DFT results

Formula & Symmetry & Theory & Result \\
\hline
BaTe3 & Cmcm, orthorhombic & r²SCAN+rVV10 & calculated density 6.01 g/cm3; energy above the lowest-energy combination of other phases 204 meV atom⁻¹; E_coh 3.29 eV per atom; total DOS at the Fermi energy 0.86 per eV per atom \\
Mg3OsH8 & P-3m1, trigonal & DFT-r2SCAN & calculated density 4.29 g/cm3; energy above the lowest-energy combination of other phases 81 meV atom⁻¹; E_coh 2.95 eV per atom \\
Li2CdGeO4 & Pmn2_1, orthorhombic & DFT-PBE & calculated density 4.50 g/cm3; energy above the lowest-energy combination of other phases -36 meV atom⁻¹; E_coh 4.29 eV per atom \\
NaV2ReO9 & P4/n, tetragonal & DFT-r2SCAN & calculated density 3.77 g/cm3; energy above the lowest-energy combination of other phases 72 meV atom⁻¹; E_coh 5.52 eV per atom \\